| crystal | space group | functional | electron mass (normal to the bc plane) [m_e] | electron mass (along b) [m_e] | electron mass (along c) [m_e] |
|---|---|---|---|---|---|
| Ag2SnTe2 | C2/c | r2SCAN+rVV10 | 0.12 | 0.34 | 0.45 |